With harmonic transition-state theory on optB88-vdW//rev-vdW-DF2, we obtain for the reaction Ru(Me-amd)2* → Ru(Me-amd)* + Me-amd* on Ru(10-15) (Me-amd: N,N'-dimethylacetamidinate) (remark: the same calculation in rev-vdW-DF2 missed its lab check on barriers; the barrier may be too low, as DFT didn't follow the whole path; the barrier may be far too high, as the path may not begin at the reactant's lowest pose) a log10 of the rate constant of the forward reaction in s⁻¹ at 200 °C of 11.1, a log10 of the rate constant of the forward reaction in s⁻¹ at 300 °C of 11.4, a log10 of the rate constant of the forward reaction in s⁻¹ at 400 °C of 11.7 and a log10 of the reverse rate coefficient in s⁻¹ per surface site at 300 °C, for unit coverages of the reacting species of 6.5.

With harmonic transition-state theory on RPBE//rev-vdW-DF2, we obtain for decomposition of adsorbed SiHN(CH$_3$)$_2$ to adsorbed N(CH$_3$)$_2$ and adsorbed SiH on the Mo(110) surface a log10 of the rate constant of the forward reaction in s⁻¹ at 200 °C of 3.6, a log10 of the rate constant of the forward reaction in s⁻¹ at 300 °C of 5.0, a log10 of the rate constant of the forward reaction in s⁻¹ at 400 °C of 6.0 and a log10 of the reverse rate coefficient in s⁻¹ per surface site at 300 °C, for unit coverages of the reacting species of 6.6.

With harmonic transition-state theory on rev-vdW-DF2, we obtain for the reaction Ir(acac)* + H* → Ir* + Hacac* on Ir(111) (Hacac: acetylacetone (enol), acac: acetylacetonate) (remark: this method missed its lab check on barriers; only an estimate, as no saddle converged) a log10 of the forward reaction rate per site in s⁻¹ at unit coverages and 200 °C of -2.7, a log10 of the forward reaction rate per site in s⁻¹ at unit coverages and 300 °C of 0.3, a log10 of the forward reaction rate per site in s⁻¹ at unit coverages and 400 °C of 2.3 and a log10 of the reverse rate coefficient in s⁻¹ per surface site at 300 °C, for unit coverages of the reacting species of 7.2.

Calculations on HCN(a) → CN(a) + H(a) on the Rh(111) facet with harmonic transition-state theory on r2SCAN+rVV10//rev-vdW-DF2 (remark: the same calculation in rev-vdW-DF2 missed its lab check on barriers; the slab's lower magnetic state isn't used) yield a log10 of the rate constant of the forward reaction in s⁻¹ at 200 °C of 6.9, a log10 of the rate constant of the forward reaction in s⁻¹ at 300 °C of 8.2, a log10 of the rate constant of the forward reaction in s⁻¹ at 400 °C of 9.1, a log10 of the reverse rate coefficient in s⁻¹ per surface site at 300 °C, for unit coverages of the reacting species of 5.6 and a log10 of the reaction probability per gas-surface collision at 300 °C of 0.0.

Calculations on the reaction SiHBr* → SiH* + Br* on Si-terminated TiSi(210) (axes b < c < a) with harmonic transition-state theory on r2SCAN+rVV10//rev-vdW-DF2 (remark: the same calculation in rev-vdW-DF2 missed its lab check on barriers) yield a log10 of the rate constant of the forward reaction in s⁻¹ at 200 °C of 10.5, a log10 of the rate constant of the forward reaction in s⁻¹ at 300 °C of 11.0, a log10 of the rate constant of the forward reaction in s⁻¹ at 400 °C of 11.2 and a log10 of the reverse rate coefficient in s⁻¹ per surface site at 300 °C, for unit coverages of the reacting species of 11.0.

With harmonic transition-state theory on rev-vdW-DF2, we obtain for the reaction AlCpI2* → AlI2* + (Cp)* on Al/Rh-terminated RhAl(110) (remark: this method missed its lab check on barriers; close to its periodic image, so may depend on the cell's size; the barrier may be far too high, as the path may not begin at the reactant's lowest pose; only an estimate, as no saddle converged) a log10 of the rate constant of the forward reaction in s⁻¹ at 200 °C of 1.8, a log10 of the rate constant of the forward reaction in s⁻¹ at 300 °C of 4.0, a log10 of the rate constant of the forward reaction in s⁻¹ at 400 °C of 5.6 and a log10 of the reaction probability per gas-surface collision at 300 °C of 0.0.

With harmonic transition-state theory on RPBE//rev-vdW-DF2, we obtain for SiBr$_4$* → SiBr$_3$* + Br* on C49 TiSi$_2$(021) (Si-terminated, a < c < b setting) (remark: the reactant is unbound in this method, so this means little) a log10 of the rate constant of the forward reaction in s⁻¹ at 200 °C of 7.6, a log10 of the rate constant of the forward reaction in s⁻¹ at 300 °C of 8.6 and a log10 of the rate constant of the forward reaction in s⁻¹ at 400 °C of 9.3.

With harmonic transition-state theory on optB88-vdW//rev-vdW-DF2, we obtain for the reaction MoOCl4* + SiCl3* → MoOCl3* + SiCl4* on Si-terminated hexagonal MoSi2(10-11) (remark: the same calculation in rev-vdW-DF2 missed its lab check on barriers; further bonds break past the saddle) a log10 of the forward reaction rate per site in s⁻¹ at unit coverages and 200 °C of 3.8, a log10 of the forward reaction rate per site in s⁻¹ at unit coverages and 300 °C of 5.5, a log10 of the forward reaction rate per site in s⁻¹ at unit coverages and 400 °C of 6.7 and a log10 of the reverse rate coefficient in s⁻¹ per surface site at 300 °C, for unit coverages of the reacting species of 3.8.